clean Ir(111), surface Ir atom (bonded to 9 Ir, and to Cl and Si of the adsorbate; level with the adsorbate-free surface's top heavy atom) beside reacted SiH2Cl2 (split into Cl2Si (on Ir) and 2 × H (on Ir)), adsorbate coverage of 0.98 per nm²; r2SCAN ΔSCF on r2SCAN+rVV10 geometries (remark: its lab check passed, but had no case like this; other products may be lower); iridium 4f7/2 electron binding energy below the Fermi level after calibration against a single experimental peak: 60.45 eV; Ir 4f7/2 chemical shift referenced to the substrate's own Ir 4f7/2 line: -0.36 eV; initial-state contribution to the Ir 4f7/2 core-level shift relative to the substrate peak: -0.34 eV; Ir 4f7/2 final-state shift vs. the substrate line: -0.02 eV